the aqueous equilibrium [In(H2O)6]³⁺ + C4H13N3 ⇌ [In(C4H13N3)(H2O)3]³⁺ + 3 H2O, ligand, in any protonation state: diethylenetriamine by ωB97M-V/SMD//B3LYP-D4 with 12 explicit outer waters plus a DLPNO-CCSD(T) correction found without them (remark: the same calculation in ωB97M-V/SMD missed its lab check; the method's mean absolute error on like measurements is 2.3 log units) -> base-10 logarithm of the binding constant K at 25 °C 17.0
reaction of [Pd(H<sub>2</sub>O)<sub>4</sub>]²⁺ with C<sub>2</sub>H<sub>3</sub>N<sub>3</sub> in water to give [Pd(C<sub>2</sub>H<sub>3</sub>N<sub>3</sub>)(H<sub>2</sub>O)<sub>3</sub>]²⁺ and H<sub>2</sub>O, ligand, in any protonation state: 1,2,4-triazole by ωB97M-V/SMD//B3LYP-D4 with no outer waters (remark: this method missed its lab check; the method's mean absolute error on like measurements is 8.1 log units) -> base-10 logarithm of the binding constant K at 25 °C 9.9, ΔG°_rxn(25 °C) -56.6 kJ/mol
C<sub>5</sub>H<sub>7</sub>O<sub>2</sub>⁻ binding to [La(H<sub>2</sub>O)<sub>9</sub>]³⁺ in water to give [La(C<sub>5</sub>H<sub>7</sub>O<sub>2</sub>)(H<sub>2</sub>O)<sub>7</sub>]²⁺ with release of 2 H<sub>2</sub>O, ligand, in any protonation state: acetylacetonate by LC-ωPBE-D3(BJ)/SMD//B3LYP-D4 with no outer waters (remark: the same calculation in ωB97M-V/SMD missed its lab check; the method's mean absolute error on like measurements is 8.8 log units) -> base-10 logarithm of the binding constant K at 25 °C 12.2
aqueous-phase ligand exchange equilibrium [In(H<sub>2</sub>O)<sub>6</sub>]³⁺ + C<sub>3</sub>H<sub>10</sub>N<sub>2</sub> ⇄ [In(C<sub>3</sub>H<sub>11</sub>N<sub>2</sub>)(OH)(H<sub>2</sub>O)<sub>4</sub>]³⁺ + H<sub>2</sub>O, ligand, in any protonation state: 1,3-diaminopropane by LC-ωPBE-D3(BJ)/SMD//B3LYP-D4 with no outer waters (remark: the same calculation in ωB97M-V/SMD missed its lab check; the method's mean absolute error on like measurements is 8.8 log units) -> base-10 logarithm of the binding constant K at 25 °C 16.6
the aqueous equilibrium [Hg(H2O)6]²⁺ + NO3⁻ ⇌ [Hg(NO3)(H2O)5]⁺ + H2O, ligand, in any protonation state: nitrate by DLPNO-CCSD(T)/CBS//B3LYP-D4 plus ωB97M-V/SMD solvation with no outer waters (remark: the same calculation in ωB97M-V/SMD missed its lab check; the method's mean absolute error on like measurements is 9.5 log units) -> base-10 logarithm of the binding constant K at 25 °C 2.2
aqueous-phase ligand exchange [Fe(C<sub>2</sub>H<sub>3</sub>O<sub>2</sub>)(H<sub>2</sub>O)<sub>5</sub>]²⁺ + C<sub>2</sub>H<sub>3</sub>O<sub>2</sub>⁻ → [Fe(C<sub>2</sub>H<sub>3</sub>O<sub>2</sub>)<sub>2</sub>(H<sub>2</sub>O)<sub>4</sub>]⁺ + H<sub>2</sub>O, ligand, in any protonation state: acetate by r²SCAN-D4/SMD//B3LYP-D4 with 12 explicit outer waters (remark: the same calculation in ωB97M-V/SMD missed its lab check; the method's mean absolute error on like measurements is 1.9 log units) -> base-10 logarithm of the binding constant K at 25 °C 4.2
the aqueous equilibrium [La(H2O)9]³⁺ + C6H5O7³⁻ ⇌ [La(C6H5O7)(H2O)6] + 3 H2O, ligand, in any protonation state: citrate by ωB97M-V/SMD//B3LYP-D4 with no outer waters (remark: this method missed its lab check; the method's mean absolute error on like measurements is 8.1 log units) -> base-10 logarithm of the binding constant K at 25 °C 17.1, ΔG°_rxn(25 °C) -97.5 kJ/mol
aqueous-phase reaction [Cu(C<sub>3</sub>H<sub>4</sub>N<sub>2</sub>)(H<sub>2</sub>O)<sub>4</sub>]²⁺ + C<sub>3</sub>H<sub>4</sub>N<sub>2</sub> → [Cu(C<sub>3</sub>H<sub>4</sub>N<sub>2</sub>)<sub>2</sub>(H<sub>2</sub>O)<sub>4</sub>]²⁺, ligand, in any protonation state: imidazole by PBE0-D3(BJ)/SMD//B3LYP-D4 with no outer waters (remark: the same calculation in ωB97M-V/SMD missed its lab check; the method's mean absolute error on like measurements is 8.8 log units) -> base-10 logarithm of the binding constant K at 25 °C 5.5
ligand exchange [Co(H<sub>2</sub>O)<sub>6</sub>]²⁺ + C<sub>2</sub>H<sub>4</sub>NO<sub>2</sub>⁻ ⇄ [Co(C<sub>2</sub>H<sub>4</sub>NO<sub>2</sub>)(H<sub>2</sub>O)<sub>4</sub>]⁺ + 2 H<sub>2</sub>O in aqueous medium, ligand, in any protonation state: glycinate by PBE0-D3(BJ)/SMD//B3LYP-D4 with no outer waters (remark: the same calculation in ωB97M-V/SMD missed its lab check; the method's mean absolute error on like measurements is 8.8 log units) -> base-10 logarithm of the binding constant K at 25 °C 13.8
solution-phase equilibrium NH<sub>2</sub>OH + [Cd(H<sub>2</sub>O)<sub>7</sub>]²⁺ ⇌ [Cd(NH<sub>2</sub>OH)(H<sub>2</sub>O)<sub>5</sub>]²⁺ + 2 H<sub>2</sub>O (solvent: water), ligand, in any protonation state: hydroxylamine by DLPNO-CCSD(T)/CBS//B3LYP-D4 plus ωB97M-V/SMD solvation with no outer waters (remark: the same calculation in ωB97M-V/SMD missed its lab check; the method's mean absolute error on like measurements is 9.5 log units) -> base-10 logarithm of the binding constant K at 25 °C 2.9
the aqueous equilibrium [Ce(H2O)8]³⁺ + C2O4²⁻ ⇌ [Ce(C2O4)(H2O)6]⁺ + 2 H2O, ligand, in any protonation state: oxalate by LC-ωPBE-D3(BJ)/SMD//B3LYP-D4 with no outer waters (remark: the same calculation in ωB97M-V/SMD missed its lab check; the method's mean absolute error on like measurements is 8.8 log units) -> base-10 logarithm of the binding constant K at 25 °C 14.4
ligand substitution [Au(H<sub>2</sub>O)<sub>2</sub>]⁺ + C<sub>3</sub>H<sub>3</sub>N<sub>2</sub>⁻ → [Au(C<sub>3</sub>H<sub>4</sub>N<sub>2</sub>)(OH)] + H<sub>2</sub>O in aqueous solution, ligand, in any protonation state: imidazole by ωB97M-V/SMD//B3LYP-D4 with 12 explicit outer waters plus a DLPNO-CCSD(T) correction found without them (remark: the same calculation in ωB97M-V/SMD missed its lab check; the method's mean absolute error on like measurements is 2.3 log units) -> base-10 logarithm of the binding constant K at 25 °C 22.8